Simulation summary

- (-111) face of monoclinic-phase HfO2 hydroxylated to 2.3 terminal and 2.3 bridging OH nm⁻² with 2.3 coadsorbed H2O nm⁻², surface Hf atom (bonded to 6 O, and to Cl of the adsorbate; 1.9 Å below the adsorbate-free surface's top heavy atom; one of 2 alike) beside reacted SiCl4 (split into Cl3Si (on Hf and O) and Cl (with no bond to the surface)), adsorbed at a surface density of 0.76 × 10¹⁴ per cm²: r²SCAN ΔSCF on r²SCAN+rVV10 geometries (remark: its lab check passed, but had no case like this; its calibration, in a metal, may not carry over; other products may be lower; less sure for a transition metal in a compound) E_B(Hf 4f7/2) (adsorbate-free surface E_vac = 0, calibrated to one experimental line) 21.11 eV